DFT results

r2SCAN gives Mn on the Ir site (10-fold site) in ZrIrSn in P-62c (1 out of 12) an a of 7.351 Å, a unit cell dimension c of 7.350 Å, an average of the 10 shortest interatomic distances from the doping site of 2.843 Å and a relative change in volume per atom of -0.535 %.
HSE03 gives the (001) surface of Nb2W in I4/mmm (4.9 Å film) a calculated band gap of 0.0 eV.
PBEsol gives Ge substituting for Ga in Ca2IrGaO6 in C2/m (1 in 4) a substitution energy E_sub of 0.1 eV.
LDA predicts that HfTi3As2P2 in P3m1 has a mean density of states in a window of roughly ±0.4 eV centred on EF of 0.394 states/eV per atom.
r2SCAN gives In on the Pd site in LaPd2Al3 in P6/mmm (1 out of 12) a mean density of states in a window of roughly ±0.4 eV centred on EF of 0.410 states/eV per atom.
r2SCAN predicts that ordered Si1.5Ge0.5C3 in Cm has a hole eff. mass (directional harmonic avg.) of 0.420 m₀ and a mixing enthalpy with respect to Cm Si2C3 and Cm Ge2C3 of -10.47 meV/atom.
EAM (force field) gives Pd2Cu2Ag3 in Cm a cell volume per atom of 15 Å³/atom.
PBEsol predicts that Ba3SrIr2O9 in P-3m1 has a magnetization M of 0.3 μB/atom.
HSE06 gives a (001)-oriented surface of orthorhombic CsMnO4 (11.9 Å thick film) an IP of 8.3 eV.
PBEsol gives Pt substituting for Al (site 3 of 3) in WAl5 in P6322 (1 in 30) a mean density of states in a window of roughly ±0.4 eV centred on EF of 0.252 states/eV per atom.
r2SCAN+D3(BJ) predicts that a neutral S antisite on the Se site (site 3 of 3) in Pt3TeS2Se3 in Cm (27 atoms per supercell, pure elements as reference) has a formation energy of -0.1 eV.
r2SCAN predicts that Ga substituting for Zn in AgZn2MnS4 in I-42m (1 in 8) has an a of 5.402 Å, a unit cell dimension c of 11.34 Å, an average of the 4 shortest interatomic distances from the doping site of 2.298 Å and a relative change in volume per atom of 0.598 %.
N12 predicts that Ba2Pd6AlB in C2/m has a mean density of states in a window of roughly ±0.4 eV centred on EF of 0.431 states/eV per atom.
HSE12s predicts that a (110)-oriented surface of ordered Hf0.8Zr0.2C in I4/mmm (6.9 Å thick film) has a work function of 3.9 eV.
r2SCAN gives a sheet of VPtSe4 (remark: doubtful) an IP of 5.4 eV.
mBEEF gives Sb on the Ge site in K3H2GeNO3 in P-1 (1 out of 4) (remark: doubtful: it includes the strain energy of another functional's geometry) a substitution energy E_sub of 2.5 eV.